monoclinic ordered Sc₀.₇₅In₀.₂₅N (space group #12) / PET-MAD-S 1.6 (machine-learned potential) / direction-averaged lattice contribution to the thermal conductivity at 300 K: 13.78 W/m·K / κl,avg (300 K, no isotope scattering): 13.79 W/m·K
BN (space group F-43m), +0.75% shear strain between [110] and [001] / PET-OMat-S+D3(BJ) (machine-learned potential) / direction-averaged lattice contribution to the thermal conductivity at 300 K: 794.6 W/m·K / κl,avg (300 K, no isotope scattering): 1643 W/m·K [experimental value: unstrained BN (cubic, F-43m): thermal conductivity = 6 W/(cm K) (300 K)]
LiSr2CuO4 (space group P4/mmm) / r²SCAN / direction-averaged lattice contribution to the thermal conductivity at 300 K: 6.398 W/m·K / lattice thermal conductivity perpendicular to the c axis at 300 K: 5.811 W/m·K / c-axis lattice thermal conductivity at 300 K: 7.572 W/m·K / κl,avg (300 K, no isotope scattering): 6.458 W/m·K
orthorhombic CdZn₂S₃ (space group #44) / PET-MAD-S 1.6+D3(BJ) (machine-learned potential) / direction-averaged lattice contribution to the thermal conductivity at 300 K: 11.37 W/m·K / κl,avg (300 K, no isotope scattering): 12.05 W/m·K
tetragonal YBiV₂O₈ (space group #119) / PET-OMat-S (machine-learned potential) / direction-averaged lattice contribution to the thermal conductivity at 300 K: 2.807 W/m·K / lattice thermal conductivity perpendicular to the c axis at 300 K: 2.331 W/m·K / c-axis lattice thermal conductivity at 300 K: 3.759 W/m·K / κl,avg (300 K, no isotope scattering): 2.809 W/m·K
trigonal Y₂O₂Se (space group #164), -3% uniaxial deformation along [112̄0] / PET-OMAD-S (machine-learned potential) / direction-averaged lattice contribution to the thermal conductivity at 300 K: 15.27 W/m·K / lattice thermal conductivity perpendicular to the c axis at 300 K: 16.29 W/m·K / c-axis lattice thermal conductivity at 300 K: 13.22 W/m·K / κl,avg (300 K, no isotope scattering): 15.87 W/m·K
orthorhombic ordered Ge₀.₅Si₀.₅O₂ (space group #65), at p = 4 GPa / PET-OMAD-S (machine-learned potential) / direction-averaged lattice contribution to the thermal conductivity at 300 K: 55.99 W/m·K / κl,avg (300 K, no isotope scattering): 59.02 W/m·K
tetragonal CdSiP₂ (space group #122), (001) in-plane biaxial strain of -1% / PET-OMat-S (machine-learned potential) / direction-averaged lattice contribution to the thermal conductivity at 300 K: 12.52 W/m·K / lattice thermal conductivity perpendicular to the c axis at 300 K: 12.83 W/m·K / c-axis lattice thermal conductivity at 300 K: 11.89 W/m·K / κl,avg (300 K, no isotope scattering): 12.89 W/m·K [experimental value: unstrained CdSiP2 (chalcopyrite, I-42d): thermal conductivity = 13.6 W/(m K) (single crystal)]
MgZn2Te3 (space group P3m1) / PET-OMAD-S (machine-learned potential) / direction-averaged lattice contribution to the thermal conductivity at 300 K: 10.28 W/m·K / lattice thermal conductivity perpendicular to the c axis at 300 K: 10.63 W/m·K / c-axis lattice thermal conductivity at 300 K: 9.561 W/m·K / κl,avg (300 K, no isotope scattering): 10.57 W/m·K
orthorhombic ordered AuGa₀.₅Al₀.₅O₂ (space group #58) / r²SCAN (remark: doubtful) / direction-averaged lattice contribution to the thermal conductivity at 300 K: 21.79 W/m·K / κl,avg (300 K, no isotope scattering): 21.89 W/m·K
CdTe / PBEsol / direction-averaged lattice contribution to the thermal conductivity at 300 K: 6.554 W/m·K / κl,avg (300 K, no isotope scattering): 6.722 W/m·K [experimental value: thermal conductivity = 0.06 W/(cm K) (zincblende)]
cubic CdO (space group #216) / PET-OMat-S (machine-learned potential) / direction-averaged lattice contribution to the thermal conductivity at 300 K: 20.76 W/m·K / κl,avg (300 K, no isotope scattering): 21.79 W/m·K
trigonal ordered In₀.₅Al₀.₅Sb (space group #156), (0001) in-plane biaxial strain of -1.5% / PET-OMat-S (machine-learned potential) / direction-averaged lattice contribution to the thermal conductivity at 300 K: 10.80 W/m·K / lattice thermal conductivity perpendicular to the c axis at 300 K: 11.46 W/m·K / c-axis lattice thermal conductivity at 300 K: 9.486 W/m·K / κl,avg (300 K, no isotope scattering): 10.88 W/m·K
cubic NaSrSb (space group #216) / r²SCAN / direction-averaged lattice contribution to the thermal conductivity at 300 K: 2.758 W/m·K / κl,avg (300 K, no isotope scattering): 2.766 W/m·K
orthorhombic ordered In₀.₆Al₀.₄N (space group #44) / PET-MAD-S 1.6+D3(BJ) (machine-learned potential) / direction-averaged lattice contribution to the thermal conductivity at 300 K: 58.60 W/m·K / κl,avg (300 K, no isotope scattering): 59.09 W/m·K
B3 BeTe / PBEsol / direction-averaged lattice contribution to the thermal conductivity at 300 K: 85.74 W/m·K / κl,avg (300 K, no isotope scattering): 176.8 W/m·K